Q: What does CHGNet 0.3.0 (machine-learned potential) give for hcp thulium (-3% (0001) biaxial strain)?
A: The energy relative to the unstrained structure is 11.78 meV/atom and the mean in-plane stress (negative in compression) is -2.309 GPa.

Task: estimate the Tersoff (force field) result for GeSi3 in R3m (+0.75% biaxial strain in the (0001) plane).
Answer: energy relative to the unstrained structure 1.487 meV/atom and mean in-plane stress (negative in compression) 1.524 GPa

Task: estimate the PET-OMat-S (machine-learned potential) result for Al₂NP in P3m1 (-1% (0001) biaxial strain).
Answer: energy relative to the unstrained structure 1.839 meV/atom and mean in-plane stress (negative in compression) -1.864 GPa

Q: What does PET-OMat-S (machine-learned potential) give for KBiHf₂O₆ in Amm2 (-0.75% (100) biaxial strain)?
A: The energy relative to the unstrained structure is 1.288 meV/atom and the mean in-plane stress (negative in compression) is -1.973 GPa.

Q: What does PET-OMat-S (machine-learned potential) give for CuMnSb in I4̄m2 (uniaxial strain ε = -1% along [110])?
A: The energy relative to the unstrained structure is 0.260 meV/atom and the σ (uniaxial, tension positive) is -0.458 GPa.

Q: What does PBE+D3(BJ) give for TaWSe₂Te₂ in P3m1 (biaxially strained by +1.5% in the (0001) plane, cell otherwise fixed)?
A: The energy relative to the unstrained structure is 3.582 meV/atom and the mean in-plane stress (negative in compression) is 2.056 GPa.

Q: What does PBE+D3(BJ) give for Nb2WMoS8 in Cm (-3.6% biaxial strain in the (100) plane, other dimensions held)?
A: The energy relative to the unstrained structure is 41.90 meV/atom and the mean in-plane stress (negative in compression) is -11.00 GPa.

Q: What does PET-OMat-S (machine-learned potential) give for W₃Ru in P2/m (+3.6% shear deformation between [010] and [100])?
A: The energy relative to the unstrained structure is 6.857 meV/atom and the shear stress τ is 3.865 GPa.

Q: What does PBEsol give for barium zinc fluoride in Cmc2₁ (+1% strain along [100], no Poisson relaxation)?
A: The energy relative to the unstrained structure is 0.612 meV/atom and the σ (uniaxial, tension positive) is 1.320 GPa.

Q: What does PET-OMAD-S (machine-learned potential) give for ZrTi₃Si₄ in Pm (+3% (100) biaxial strain)?
A: The energy relative to the unstrained structure is 24.05 meV/atom and the mean in-plane stress (negative in compression) is 8.005 GPa.

Q: What does GFN1-xTB (tight binding) give for Si₂GeSn in P4̄m2 (-1.2% (001) biaxial strain)?
A: The energy relative to the unstrained structure is 2.169 meV/atom and the mean in-plane stress (negative in compression) is -1.164 GPa.

Q: What does PBE give for Sc3InN4 in R-3m (+1.5% uniaxial strain along [1-100])?
A: The energy relative to the unstrained structure is 2.616 meV/atom and the σ (uniaxial, tension positive) is 4.831 GPa.

Task: estimate the MACE-MPA-0 (machine-learned potential) result for ZrNiSi₂ in Pmn2₁ (-0.5% (010) biaxial strain).
Answer: energy relative to the unstrained structure 0.507 meV/atom and mean in-plane stress (negative in compression) -1.151 GPa

Task: estimate the GFN1-xTB (tight binding) result for In4NAs3 in R3m (+2.4% biaxial strain in the (10-10) plane).
Answer: energy relative to the unstrained structure 6.520 meV/atom and mean in-plane stress (negative in compression) 1.703 GPa

Task: estimate the SevenNet-0 (machine-learned potential) result for Sc2AgGeN4 in P-6m2 (+2.25% shear strain between [0001] and [11-20]).
Answer: energy relative to the unstrained structure 1.104 meV/atom and shear stress τ 1.187 GPa

Q: What does LDA give for hexagonal GST147 in P3̄m1 (+2% (0001) biaxial strain)?
A: The energy relative to the unstrained structure is 5.910 meV/atom and the mean in-plane stress (negative in compression) is 1.528 GPa.